First-principles data

2H-aluminum monophosphide, (10$\bar{1}$0) facet, film thickness 16.7 Å by r²SCAN => nearest-neighbor distance averaged over all atoms 2.339 angstrom, height difference between the highest and lowest nuclei in the film 14.87 angstrom, minimum distance between any two atoms 2.244 angstrom
YAlO$_{3}$ (yttrium monoaluminate) (R$\bar{3}$c), (11$\bar{2}$0) facet, film thickness 5.3 Å by GGA-PBEsol => nearest-neighbor distance averaged over all atoms 1.911 angstrom, height difference between the highest and lowest nuclei in the film 4.453 angstrom, minimum distance between any two atoms 1.803 angstrom
SnGe2Te3 (Cm), (010) surface, 8.6 Å film by GGA-PBE => nearest-neighbor distance averaged over all atoms 2.867 angstrom, height difference between the highest and lowest nuclei in the film 6.724 angstrom, minimum distance between any two atoms 2.783 angstrom
CrPSe$_{4}$ (C2/m), 2D sheet, 2 layers thick by rev-vdW-DF2 => nearest-neighbor distance averaged over all atoms 2.290 angstrom, thickness between the outermost atoms 10.19 angstrom, avg. interlayer spacing 6.346 angstrom
Al$_{3}$P$_{2}$As (Imm2), (100) facet, film thickness 7.8 Å by GGA-PBEsol => nearest-neighbor distance averaged over all atoms 2.357 angstrom, height difference between the highest and lowest nuclei in the film 6.497 angstrom, minimum distance between any two atoms 2.330 angstrom
SnS$_{2}$ (stannic sulfide) (I$\bar{4}$2d), (110) facet, film thickness 11.7 Å by r²SCAN => nearest-neighbor distance averaged over all atoms 2.361 angstrom, height difference between the highest and lowest nuclei in the film 11.98 angstrom, minimum distance between any two atoms 2.208 angstrom
ZrTiO$_{4}$ (zirconium titanate) (P2$_{1}$), (001) facet, film thickness 15.4 Å by GGA-PBE => nearest-neighbor distance averaged over all atoms 1.980 angstrom, height difference between the highest and lowest nuclei in the film 14.60 angstrom, minimum distance between any two atoms 1.852 angstrom
CuGaOS (P3m1), (11$\bar{2}$0) facet, film thickness 5.2 Å by GGA-PBEsol => nearest-neighbor distance averaged over all atoms 2.013 angstrom, height difference between the highest and lowest nuclei in the film 4.533 angstrom, minimum distance between any two atoms 1.827 angstrom
tetragonal scheelite bismuth vanadium tetraoxide, (001) facet, film thickness 11.8 Å by GGA-PBE => nearest-neighbor distance averaged over all atoms 1.832 angstrom, height difference between the highest and lowest nuclei in the film 10.62 angstrom, minimum distance between any two atoms 1.668 angstrom
PtSn$_{4}$ (Ccce), (001) facet, film thickness 9.6 Å by DFT-LDA => nearest-neighbor distance averaged over all atoms 2.665 angstrom, height difference between the highest and lowest nuclei in the film 8.425 angstrom, minimum distance between any two atoms 2.623 angstrom
IrPdGe$_{2}$ (Pmc2$_{1}$), (010) facet, film thickness 6.2 Å by r²SCAN => nearest-neighbor distance averaged over all atoms 2.449 angstrom, height difference between the highest and lowest nuclei in the film 4.953 angstrom, minimum distance between any two atoms 2.435 angstrom
NiAl$_{5}$ (P2/m), (001) facet, film thickness 6.5 Å by r²SCAN => nearest-neighbor distance averaged over all atoms 2.647 angstrom, height difference between the highest and lowest nuclei in the film 4.595 angstrom, minimum distance between any two atoms 2.589 angstrom
GaAl3Sb4 (R3m), (11-20) surface, 6.5 Å film by GGA-PBEsol => nearest-neighbor distance averaged over all atoms 2.662 angstrom, height difference between the highest and lowest nuclei in the film 4.897 angstrom, minimum distance between any two atoms 2.640 angstrom
GeSiO$_{4}$ (C222$_{1}$), (110) facet, film thickness 10.0 Å by GGA-PBEsol => nearest-neighbor distance averaged over all atoms 1.673 angstrom, height difference between the highest and lowest nuclei in the film 6.586 angstrom, minimum distance between any two atoms 1.631 angstrom
PdNiGe (P4/nmm), (001) facet, film thickness 18.6 Å by GGA-PBEsol => nearest-neighbor distance averaged over all atoms 2.408 angstrom, height difference between the highest and lowest nuclei in the film 16.52 angstrom, minimum distance between any two atoms 2.354 angstrom
TiSnO$_{4}$ (I$\bar{4}$m2), (100) facet, film thickness 5.8 Å by GGA-PBEsol => nearest-neighbor distance averaged over all atoms 1.917 angstrom, height difference between the highest and lowest nuclei in the film 5.097 angstrom, minimum distance between any two atoms 1.769 angstrom
MgGeP$_{2}$ (magnesium germanium diphosphide) (Pna2$_{1}$), (010) facet, film thickness 8.2 Å by r²SCAN => nearest-neighbor distance averaged over all atoms 2.328 angstrom, height difference between the highest and lowest nuclei in the film 6.890 angstrom, minimum distance between any two atoms 2.188 angstrom
Hf$_{4}$ZrS$_{10}$ (C2/m), 2D sheet, 1 layer thick by PBE+D3(BJ) => nearest-neighbor distance averaged over all atoms 2.541 angstrom, thickness between the outermost atoms 2.922 angstrom, a 3.620 angstrom, cell parameter along the b axis 31.31 angstrom
Ga$_{2}$NAs (P3m1), (11$\bar{2}$0) facet, film thickness 5.4 Å by GGA-PBEsol => nearest-neighbor distance averaged over all atoms 2.036 angstrom, height difference between the highest and lowest nuclei in the film 4.521 angstrom, minimum distance between any two atoms 1.867 angstrom
Sr$_{2}$ZrTiO$_{6}$ (I4/m), (100) facet, film thickness 5.6 Å by GGA-PBEsol => nearest-neighbor distance averaged over all atoms 2.000 angstrom, height difference between the highest and lowest nuclei in the film 4.773 angstrom, minimum distance between any two atoms 1.762 angstrom
GaAlAs2 (R3m), (11-20) surface, 4.0 Å film by r²SCAN => nearest-neighbor distance averaged over all atoms 2.387 angstrom, height difference between the highest and lowest nuclei in the film 2.469 angstrom, minimum distance between any two atoms 2.383 angstrom
PdNi$_{5}$ (C2/m), (100) facet, film thickness 7.5 Å by GGA-PBEsol => nearest-neighbor distance averaged over all atoms 2.390 angstrom, height difference between the highest and lowest nuclei in the film 6.034 angstrom, minimum distance between any two atoms 2.338 angstrom
MoNi, film, in (001) orientation,, film thickness ca. 11 Å, Miller indices {001} in the underlying tetragonal lattice, Mn substitution at the outermost Mo positions by GGA-PBE => nearest-neighbor distance averaged over all atoms 2.532 angstrom, thickness between the outermost atoms 9.146 angstrom, d$_{NN}$ between a substituted site and the rest of the film 2.518 angstrom
CuSnO$_{2}$ (P4mm), 2D sheet, 1 layer thick by PBE+D3(BJ) => nearest-neighbor distance averaged over all atoms 2.022 angstrom, thickness between the outermost atoms 1.552 angstrom, a 3.822 angstrom